HSE06 gives the Cu2NiZn3 (10-10) surface [No. 164] (3.5-Å-thick slab) a vacuum work function of 3.78 eV.

LDA predicts that the (111) surface of CmPd3 [Pm-3m] (7.1 Å film) (remark: not the ground state) has a vacuum work function of 4.35 eV.

HSE06 gives the InPd2Th2 (100) surface [No. 127] (7.8-Å-thick slab) a vacuum work function of 3.24 eV.

r2SCAN predicts that the InY2Zn (110) surface [No. 225] (7.7-Å-thick slab) has a vacuum work function of 3.74 eV.

r2SCAN predicts that the Ca4Se3 (11-20) surface [No. 166] (10.3-Å-thick slab) has a vacuum work function of 2.50 eV.

PBEsol predicts that the PtRh2Ru (100) surface [No. 139] (7.6-Å-thick slab) has a vacuum work function of 5.32 eV.

r2SCAN predicts that the CsCl-type BeCu (110) surface (15.1-Å-thick slab) has a vacuum work function of 5.15 eV.

HSE06 predicts that the Ga3RuSr2 (10-10) surface [No. 194] (9.9-Å-thick slab) has a vacuum work function of 2.28 eV.

PBEsol predicts that the P4SY5 (100) surface [No. 87] (8.8-Å-thick slab) has a vacuum work function of 3.53 eV.

r2SCAN predicts that a neutral Si vacancy in a sheet of SiBiTe3 (30-atom cell) has a vacuum work function of 5.45 eV.

HSE06 gives the In2IrO6 (100) surface [No. 58] (10.0-Å-thick slab) a vacuum work function of 7.03 eV.

HISS gives the (100) surface of Ca2LaAu2 [P4/mbm] (11.8 Å film) a vacuum work function of 2.98 eV.